Computed values

(1 1 2)-oriented Sn2Au2Sr surface (P4/nmm, tetragonal), AuSn-terminated, with Sr2Au2Sn2 beneath | r2SCAN | tensile surface stress averaged over directions: 0.4 N/m
WNiP (P-62m), (10-10) surface, ending in half a plane of WNiP over Ni | r2SCAN | tensile surface stress averaged over directions: 1.2 N/m
(10-10)-oriented GaInPd4La2 surface (P-3m1, trigonal), terminated by a half-occupied layer of InGa, with LaPd2 beneath | r2SCAN | tensile surface stress averaged over directions: 1.3 N/m
(1 1 1)-oriented B1 PrAs surface, terminated by a half-occupied layer of Pr, with As beneath | r²SCAN+rVV10 | tensile surface stress averaged over directions: -0.5 N/m
(1 1 0)-oriented AlHf2Si2 surface (Immm, orthorhombic), terminated by a half-occupied layer of Al, with Si beneath | r2SCAN | tensile surface stress averaged over directions: 1.9 N/m
(1 0 0)-oriented V4SiSb2 surface (I4/mcm, tetragonal), terminated by a half-occupied layer of Sb, with V, a half-occupied layer of Sb and V beneath | r2SCAN | tensile surface stress averaged over directions: 1.4 N/m
(1 1 0)-oriented AlSc5 surface (Cmmm, orthorhombic), terminated by a half-occupied layer of Sc, with Sc and Sc beneath | r2SCAN | tensile surface stress averaged over directions: 1.8 N/m
(1 0 0)-oriented RuLaGe3 surface (I4mm, tetragonal), RuLaGe3-terminated, with RuLaGe3 beneath | r2SCAN | tensile surface stress averaged over directions: 2.1 N/m
(1 0 1)-oriented AlAuSm surface (Pnma, orthorhombic), Sm2Au-terminated, with Al beneath | r2SCAN | tensile surface stress averaged over directions: 0.5 N/m
(0 1 0)-oriented Ti3SiN surface (Cmcm, orthorhombic), terminated by a half-occupied layer of Si, with a half-occupied layer of Si and 2 Ti beneath | r2SCAN | tensile surface stress averaged over directions: 0.7 N/m
(1 0 0)-oriented NiScSi surface (Pnma, orthorhombic), Sc-terminated, with Ni beneath | r2SCAN | tensile surface stress averaged over directions: 1.5 N/m
(0 1 3)-oriented Al2Ba3Ge2 surface (Immm, orthorhombic), Ba-terminated, with Al beneath | r2SCAN | tensile surface stress averaged over directions: 0.6 N/m
(10-10)-oriented AlMnGd3S7 surface (P63, hexagonal), terminated by a half-occupied layer of Mn, with 2 S beneath | r2SCAN | tensile surface stress averaged over directions: -0.2 N/m
Ta3Ga2 (P4/mbm), (211) surface, ending in half a plane of Ta over Ta and 2 Ga | r2SCAN | tensile surface stress averaged over directions: 2.7 N/m
(0001)-oriented ZnKAs surface (P63/mmc, hexagonal), terminated by a half-occupied layer of K, with ZnAs beneath | r²SCAN+rVV10 (remark: The ionisation energy lies outside the usual range, so it may be wrong) | tensile surface stress averaged over directions: -0.1 N/m
(0 0 1)-oriented Pd2CeAs2 surface (I4/mmm, tetragonal), terminated by a half-occupied layer of Ce, with As beneath | r2SCAN | tensile surface stress averaged over directions: 1.4 N/m
(10-10)-oriented Pd3B surface (P6322, hexagonal), terminated by a half-occupied layer of Pd, with Pd2B beneath | r2SCAN | tensile surface stress averaged over directions: 1.3 N/m
(1 0 3)-oriented Co2EuAs2 surface (I4/mmm, tetragonal), Co-terminated, with As beneath | r2SCAN | tensile surface stress averaged over directions: 0.3 N/m
(1 0 0)-oriented GaLiCl4 surface (P21/c, monoclinic), Cl-terminated, with Li beneath | r2SCAN | tensile surface stress averaged over directions: 0.0 N/m
(10-10)-oriented Al3ScC3 surface (P63/mmc, hexagonal), terminated by Al2C (out of Al3C3), with AlC2 (out of Al3C3) and 2 Sc beneath | r2SCAN | tensile surface stress averaged over directions: 2.1 N/m
(1 1 0)-oriented RuBa2F8 surface (C2/m, monoclinic), F-terminated, with Ba beneath | r2SCAN | tensile surface stress averaged over directions: 1.1 N/m
(1 1 0)-oriented rock-salt LaSe surface, terminated by a half-occupied layer of LaSe, with LaSe beneath | r²SCAN+rVV10 | tensile surface stress averaged over directions: 0.8 N/m
(1 1 1)-oriented CuGd surface (Pm-3m, cubic), terminated by a half-occupied layer of Cu, with Gd beneath | r2SCAN | tensile surface stress averaged over directions: 1.5 N/m
(10-11)-oriented Mn5Si3-type Zr5Si3 surface, terminated by a half-occupied layer of Zr, with Si beneath | r2SCAN | tensile surface stress averaged over directions: 2.2 N/m